With DFT (PBE), we obtain for SnMn2LiN in P4/mmm, tetragonal a largest site-resolved magnetic moment of 2.21 μ_B, a μ_0M_s of 0.00 T, an abs(P(EF)) of 0.0 % and a ferromagnetic stabilization energy relative to the lowest competing magnetic order of -186 meV per magnetic atom.